Computed values

CrPdNi4 [F-43m] / DFT (PBEsol) (remark: not the ground state) / energy of formation: 0.1 eV per atom
Fe2Pd3Au [P4/mmm] / SevenNet-l3i5 (machine-learned potential) / energy of formation: -0.1 eV per atom
Sc3GaO6 [R-3] / DFT (r2SCAN) / energy of formation: -3.4 eV per atom
Ba3GeSn2O9 [P-3m1] / hybrid DFT (HSE06) / energy of formation: -2.2 eV per atom
Ba2HfZrSi2O10 [P-1] / OFR2 / energy of formation: -3.2 eV per atom
Sr2ScNbO6 [Fm-3m] / DFT (r2SCAN) / energy of formation: -3.4 eV per atom
ordered Sn0.5Ge0.25Si0.25 [I2_12_12_1] / DFT (r2SCAN) / energy of formation: 0.1 eV per atom
PtAg5 [Cmmm] / AM05 (remark: doubtful: it includes the strain energy of another functional's geometry) / energy of formation: 0.0 eV per atom
TiW2Pt2Al3 [P4mm] / DFT (r2SCAN) / energy of formation: -0.4 eV per atom
GaSb3STe5 [R3m] / rVV10 / energy of formation: -0.1 eV per atom
SrIn2P2 [P6_3/mmc] / SCAN+rVV10 / energy of formation: -0.8 eV per atom
full-Heusler TiFe2Si / RPA@r2SCAN / energy of formation: -0.6 eV per atom
Ni2In-type CaH2 [P6_3/mmc], P63/mmc before relaxation / SCAN+rVV10 / energy of formation: -0.6 eV per atom [observed: CaH2 (orthorhombic, C29 type, Pnma): formation enthalpy -45.1 kcal/mol]
In6PAs2Sb3 [P3m1] / DFT (PBEsol) / energy of formation: -0.1 eV per atom
VTaNbC3 [P4mm] / hybrid DFT (HSE06) / energy of formation: -0.6 eV per atom
MgCd2Zn3O6 [P3m1] / hybrid DFT (HSE06) / energy of formation: -1.5 eV per atom